DFT results

Calculations on (111) cleavage with Sn replacing Cu atoms at the fracture plane in copper (No. 225) (9.04 Sn atoms/nm² (1 per 2 primitive surface cells), charge-neutral supercell, cleaved between atomic layers 2.06 Å apart) with r²SCAN+rVV10 on r²SCAN geometries (remark: the same calculation in r2SCAN missed its lab check; the guests by themselves already part the crystal) yield an E$_{seg}$ per Sn atom (bulk → relaxed cleavage surface, negative values weaken cohesion) of -1.36 eV and a relative change in relaxed work of separation with respect to the pure crystal of -52.7 %.